- Ba12Ag6Al (Im-3): r²SCAN n(Ba 5p) per atom summed over filled states 6.0, occupied Ba 5p band centre relative to EF -14.50 eV, n(Ag 4d) per atom summed over filled states 9.9, occupied Ag 4d band centre relative to EF -5.00 eV, n(Al 3p) per atom summed over filled states 3.6, occupied Al 3p band centre relative to EF -0.54 eV
- trigonal CsTlWCl6 (P312): r²SCAN+U+rVV10 n(Cs 5p) per atom summed over filled states 6.0, occupied Cs 5p band centre relative to the VBM -7.37 eV, n(Tl 6s) per atom summed over filled states 2.0, occupied Tl 6s band centre relative to the VBM -3.61 eV, n(Tl 6p) per atom summed over filled states 0.7, n(W 5d) per atom summed over filled states 4.2